Calculated properties

| Formula | Space group | Case | Theory | Density of states within about 0.4 eV of the Fermi level [states/eV per atom] |
|---|---|---|---|---|
| cubic palladium diselenide | No. 205 | substitutional Ti impurity at the Pd site, substitution level 1/8 | rev-vdW-DF2 | 0.637 |